* LaV2O6 [C2/m, monoclinic], (010) biaxial strain, ε = +1.5%: GGA-PBEsol maximum spin magnetic moment on a single atom 0.356 μ_B, total energy per atom referenced to zero strain 1.273 meV/atom, ⟨σ_∥⟩ (tension positive) 1.021 GPa
* TiMoNbO6 [P-31c, trigonal]: r²SCAN (remark: not the ground state) maximum spin magnetic moment on a single atom 2.358 μ_B
* Zn7CuO8 [P4/mmm], +1% biaxial strain in the (110) plane: HSE maximum spin magnetic moment on a single atom 0.787 μ_B
* KUF6 [R-3, rhombohedral]: PBEsol+SOC maximum spin magnetic moment on a single atom 0.840 μ_B, maximum absolute m_orb over all atomic sites 0.978 μ_B
* Nb2V2S5Se3 [P3m1, trigonal], 3 GPa: HSE06+D3(BJ) maximum spin magnetic moment on a single atom 1.301 μ_B
* NdSF [P4/nmm, tetragonal]: LDA (VWN) maximum spin magnetic moment on a single atom 3.066 μ_B
* Li3PuO4 [I4/mmm]: r²SCAN maximum spin magnetic moment on a single atom 3.400 μ_B
* Rb2TlTb3S6 [C2/m, monoclinic], 0.5 GPa: TASK maximum spin magnetic moment on a single atom 5.815 μ_B
* IrIn2BiO8 [Cmmm, orthorhombic]: rSCAN maximum spin magnetic moment on a single atom 1.141 μ_B
* α-BiFeO3: vdW-DF-cx maximum spin magnetic moment on a single atom 3.701 μ_B [experimental value: ordered moment 3.8 μB (for Fe, approximate)]
* Mg2MnCl6 [C2/m, monoclinic], ferromagnetic (001) planes stacked antiferromagnetically: rev-vdW-DF2 maximum spin magnetic moment on a single atom 4.423 μ_B, E − E_FM (FM-initialized reference) -0.47 meV per Mn atom
* beta-RbCrCl3: rev-vdW-DF2 maximum spin magnetic moment on a single atom 3.631 μ_B